Computed values

According to LDA on r²SCAN+rVV10 geometries, a short-circuited Ru(0001)/Hf0.5Zr0.5O2(111)/Ru(0001) capacitor with a polar Pca2_1 film (6 cation planes thick, ordered alloy, hcp Ru strained to fit the film, abrupt single-domain model, polarization counted from cubic fluorite, with Hf in place of all the outermost cations at its top interface, polarized away from the top interface) (remark: not checked against measurements) has an out-of-plane electric field E_z inside the film (negative if antiparallel to P) of 1.8 MV/cm.
At the HSE06 on r²SCAN geometries level, Be-doped 3C-SiC (F-43m) with 3.12% of the Si sites substituted (1.5×10²¹ cm⁻³) (periodic doping, neutral charge state, lattice vectors held at pristine r2SCAN values, 3m symmetry at the dopant, SOC off) (remark: not checked against measurements; another form is close in energy, and other methods may prefer it; its carriers are neither clearly free nor bound; the valence band edge is ill-defined) shows a doping-induced valence-band-edge shift ΔE_v for the lowest split component (minority spin) of -0.469 eV, a minority-spin spectral weight of the lowest level of the split valence band edge of 12 %, a doping-induced energy shift of the second-lowest VBM sublevel, minority spin of -0.167 eV, a spectral weight of the second-lowest minority-spin level derived from the valence-band edge of 25 %, a doping-induced energy shift of the third-lowest VBM-derived level, minority spin of 0.358 eV and a minority-spin VB-edge spectral weight in the third-lowest split level of 54 %.
At the rev-vdW-DF2 with HSE06 band edges level, interstitial Al in galena (PbS) in Fm-3m (with the pure elements as reservoirs) (remark: a lower state may be missing; not checked against measurements) shows an energy of defect formation with the Fermi level at the gap centre of 0.16 eV and a defect charge state q (E_F at midgap) of 3 e.
At the r²SCAN + T-matrix and Boltzmann transport level, vanadium on the Zn site in GaInO4Zn in R3m (ordered host, defect charge +1, spin moment 2 μ_B per defect, carrier scattering of phonons omitted, defect density 1E20/cm³, direction-averaged) (remark: this method missed its lab check on dopants that give free carriers; the defect's scattering is probably a little low; leaves out scattering by the defect's spin or reorientation; the real, disordered material conducts heat much less well) shows a LTC at 300 K with a 20 nm boundary MFP of 5.41 W/(m·K), a LTC at 300 K with a 100 nm boundary MFP of 9.65 W/(m·K) and a LTC at 300 K with a 1000 nm boundary MFP of 16.3 W/(m·K).
At the rev-vdW-DF2//r²SCAN+rVV10 level, the etch step (*Si)2(*SiF)SiF + F(g) → (*Si)2SiF2 + *SiF• (F• breaking the Si-Si dimer bond; biaxially strained by +2%) on Si(100) 2×1 with both atoms of every dimer bearing one F (in-plane supercell area: 1.23 nm2) (remark: not checked against measurements) shows an E(product) − E(separated reactants) of -4.20 eV.
At the optB88-vdW//rev-vdW-DF2 level, the reaction AlH(iPr-amd)* → Al(iPr-amd)* + H* on Al/Cu-terminated η2-CuAl(001) (axes b < c < a) (iPr-amd: N,N'-diisopropylacetamidinate) (remark: this method puts whole depositions too far uphill) shows a ΔE_rxn (species adsorbed separately) of 0.76 eV.
At the ωB97X-D3(BJ) level, the transition state of the gas-phase ligand exchange Cu(iPr-amd) + SiH(CH3)3 → CuH + Si(CH3)3(N(C(CH3)(NCH(CH3)2))(CH(CH3)2)) (singlet path; iPr-amd: N,N'-diisopropylacetamidinate) shows a breaking Cu–N bond length of 1.90 Å, a MBO(Cu–N) for the breaking bond of 0.57, a breaking Si–H bond length of 1.84 Å, a MBO(Si–H) for the breaking bond of 0.36, a forming Cu–H bond length of 1.55 Å and a Mayer bond order of the forming Cu-H bond of 0.55.
According to PBEsol on r²SCAN+rVV10 geometries, La in place of Hf at the 180° domain wall on (010) in polar orthorhombic (Pca21) HfO2 (with the tetragonal pattern reversed and the polar layers in register, which is locally Pbca, at +1% biaxial strain across the polar axis, charge -1, defect at (0, 0, 0) of the non-polar parent's cell, one defect per 53 Å² of wall) (remark: not checked against measurements; uncorrected for its images' field, which can attract the wall) has a defect–wall interaction energy, with attraction counted as positive of 0.080 eV and a magnitude of the defect energy difference between the two domains of 0.000 eV.
According to PBEsol ΔSCF on r²SCAN geometries, a F(O)-V(O) pair in quartz-type GeO2 (charge -1, atom: O with 2 Ge at 1.73 to 1.82 Å, 2.8 Å from the defect) (remark: such values missed their lab check) has an O 1s core-level shift (CLS) referenced to the ideal bulk crystal of -1.23 eV.
At the rev-vdW-DF2 level, a layer of O adatoms on Cu(111) (9.9 O atoms per nm²) (remark: this method missed its lab check on pure metals; the layer reconstructs the surface, and other reconstructions may be lower; metastable, as a structure with a displaced host atom lies over 1 eV lower) shows a mean adsorption energy per O atom, O taken from gaseous H2O minus H2, negative if exothermic of 1.24 eV.
According to r²SCAN on r²SCAN+rVV10 geometries, intact adsorbed MoO2Cl2 on Ge(100)-(2×1) with one OH and one H coadsorbed on each dimer in a non-alternating arrangement along the row (adsorbate coverage of 0.78 per nm²) has a vacuum-level shift upon adsorption (vs. the adsorbate-free surface) of 0.47 eV.
According to DD-PBE0 on HSE06 geometries, a Mg(Hf)-Ti(Hf) pair in HfO2 in Pca21 (charge -1, spin 1/2, about C1 symmetry, nucleus: Hf with 7 O at 2.03 to 2.27 Å, 2.24 Å from the atom with the most spin) (remark: this charge is never the stable one; the electron may be partly the host's own; the isotropic part lacks core polarization) has an A_iso(¹⁷⁷Hf) of -15.7 MHz and a ¹⁷⁷Hf anisotropic hyperfine parameter b (A∥ = a + 2b) of -0.69 MHz.
According to r2SCAN, a Ga atom (bonded to 4 O; 3.77 Å from the defect) at interstitial H (charge +1; as a hydroxyl; nearest metals Zn at 2.3 Å, In at 2.6 Å, Ga at 2.8 Å, Zn at 2.9 Å and Ga at 2.9 Å) in non-crystalline In–Ga–Zn oxide with [In]:[Ga]:[Zn] = 1:3:2 (remark: such values missed their lab check; a learned potential made the glass; includes a lasting rearrangement of the glass) has a quadrupole interaction constant C_Q of the ⁷¹Ga nucleus of -8.8 MHz and an electric field gradient asymmetry parameter of 0.75.
At the rev-vdW-DF2 level, the elementary step *SiF2I2 → *SiFI2 + *F on the Ni/Si-terminated (010) facet of NiSi in the cell setting with b < a < c (remark: not checked against measurements) shows a ΔE_rxn (species adsorbed separately) of -1.23 eV.
According to HSE06 on r²SCAN geometries, BP (space group F-43m) doped with S to 2.7×10²¹ cm⁻³ (6.25% substitution of P) (periodic charge-neutral doping, pristine r2SCAN lattice constants, SOC not included) (remark: this method missed its lab check) has an ε_F − ε_v of 2.393 eV, an electron optical effective mass of 0.436 mₑ and an unscreened plasma frequency of 2.91 eV.
At the r2SCAN level, 1L CuInP2Se6 (CuInP2S6 prototype) (nonpolar phase at the polar phase's lattice constants, under -4% biaxial strain) (remark: not checked against measurements) shows a total energy minus that of the polar form of 10.41 meV per 10-atom cell.